formula  symmetry  system  method  remark  result
vapor-phase ligand metathesis of WBr5 with Si2H6 giving WHBr4 and SiH3SiH2Br  -  -  PBE0-D3(BJ)//ωB97X-D3(BJ)  not checked against measurements; strong spin-orbit coupling is left out  activation enthalpy at 298 K (from separated reactants, doublet path) 35.7 kJ/mol
amorphous oxide of In and Ga in the atomic ratio 3:1  -  In atom (bonded to 6 O; 3.36 Å from the defect) at interstitial H (charge -1; as H on metal; nearest metals In at 1.9 Å, In at 2.0 Å, Ga at 2.8 Å, Ga at 3.2 Å and In at 3.4 Å)  HSE06 on r2SCAN geometries  such values missed their lab check, which had only other elements; a learned potential made the glass; usually not the lowest form at this charge  quadrupole coupling C_Q of ¹¹⁵In 168 MHz
w-Al0.75Sc0.25N with 12.5% O on the anion sublattice and 4.17% compensating vacancies on the cation sublattice  -  stress-free, one quasi-random Al34Sc12N42O6 cell, lowest unconstrained path found for polarization reversal in 48 formula units  r²SCAN  not checked against measurements  switching barrier 68.3 meV per formula unit
the Σ19 (331)[1-10] symmetric tilt grain boundary in CsCl-type RhAl  -  -  r²SCAN  not checked against measurements  grain boundary energy 1.696 J/m²; excess volume per area 0.45 Å
otherwise clean Si(001)-2×1, with one As atom in the nearest like top site that isn't bonded to the site  -  reaction H* + H* → H2(g) (recombinative desorption) at the two atoms of one dimer (Si-H and Si-H), 2.36 nm² cell  RPBE//r2SCAN+rVV10  r2SCAN+rVV10 missed its lab check on barriers  activation barrier 2.43 eV; reverse barrier (from the adsorbed products) 0.69 eV
gas-phase ion-pair formation e⁻ + Ir(CNMe) → Ir⁺ + CNMe⁻ (as loosely held pieces) + e⁻  -  CNMe: methyl isocyanide  B2GP-PLYP-D3(BJ)//ωB97X-D3(BJ)  not checked against measurements; a ground state's spin is unsure  thermochemical threshold energy at 0 K 11.95 eV
Si dangling bond (backed by three N) near the interface of SiO2 on Si3N4 (model 2)  -  5.4 Å into the amorphous Si3N4 from interface 1  r²SCAN  one site in one model; shallow levels aren't counted; the defect moves or rebonds away from this site  stable charge with the Fermi level at the VBM of amorphous Si3N4 1 e; stable charge with the Fermi level at the CBM of amorphous Si3N4 -1 e
Mo(NMe2)4 adsorbed on dried amorphous SiO2, with strained, exposed Si and 1.4 free OH per nm²  -  coverage 0.69 per nm², intact  r2SCAN+rVV10  the program warned about an electronic state; not fully relaxed; one small patch, and a learned potential made the glass; the surface is metastable, as it has a lower form; at best metastable, as a reacted form is lower in r2SCAN+rVV10  shortest bond from adsorbate Mo to surface O 2.07 Å; shortest bond from adsorbate N to surface Si 1.83 Å; largest change in Mo-N bond length on adsorption 0.310 Å; largest change in C-N bond length on adsorption 0.031 Å; largest change in C-H bond length on adsorption -0.010 Å
a-HfO2 with a surface OH coverage of 6.7 per nm²  -  reaction C6H11O* + H2O → C6H12O + OH* at a full inhibitor layer of 3-hexyne (bound by hexyne + H* → C6H11*; 2.5 per nm²), 1.19 nm² cell, gas at 10 Pa  transition-state theory on ωB97M-V//r2SCAN+rVV10  r2SCAN+rVV10 missed its lab check on layers' densities and losses; one patch of a glass that a learned potential made  Arrhenius activation energy of the reaction from the adsorbed state (250 °C) 0.87 eV; log10 of the rate constant of the reaction from the adsorbed state in s⁻¹ (250 °C) 4.4; log10 of the reverse rate constant in s⁻¹ (250 °C) 12.1; Arrhenius activation energy of desorption of the gaseous product (250 °C) 0.69 eV; log10 of the rate constant of desorption of the gaseous product in s⁻¹ (250 °C) 11.7; log10 of the reaction probability per collision (250 °C) -3.9
bixbyite In2O3  Ia-3  Fe on In's site, S6-symmetric In site, neutral, 5 unpaired electrons  HSE06 (partly with r2SCAN force constants) + T-matrix and Boltzmann transport  the same calculation in r2SCAN missed its lab check; leaves out scattering by the defect's spin or reorientation  threshold defect concentration (lowering the lattice thermal conductivity at 300 K by 10%) 4.7e+20 cm⁻³
gas-phase ion-pair formation e⁻ + Mo(NtBu)2Cl2 → Mo(NtBu)Cl2⁻ + NtBu⁺ (rearranged) + e⁻  -  -  ωB97M-V//ωB97X-D3(BJ)  not checked against measurements; a ground state's spin is unsure  thermochemical threshold energy at 0 K 8.59 eV
Si(001)-(2×1):Cl  -  reaction SiH3(g) + Cl* → SiH3Cl(g) (abstraction by a radical) at a surface Ge atom next to Ge, 2.36 nm² cell  transition-state theory on rev-vdW-DF2//r2SCAN+rVV10  r2SCAN+rVV10 missed its lab check on barriers; a barrierless path may exist  log10 of the rate of crossing the barrier in s⁻¹ (from the gas at 1 Torr, per free site, 400 °C) 4.9; log10 of the rate of crossing the barrier in s⁻¹ (from the gas at 1 Torr, per free site, 600 °C) 4.7; log10 of the rate of crossing the barrier in s⁻¹ (from the gas at 1 Torr, per free site, 800 °C) 4.7; log10 of the rate of crossing the barrier in s⁻¹ (from the gas at 1 Torr, per free site, 1000 °C) 4.7